Computed values

HSE06 gives N_O in a-InGaZnO4 (cooling rate 3 K/ps) (at an O site originally bonded to Ga at 1.82 Å, Zn at 1.91 Å, In at 2.07 Å) (remark: a learned potential made the glass; not checked against measurements, and a related check on crystals missed; one site in one model) a transition level ε(+/-) measured from the VBM of 1.96 eV.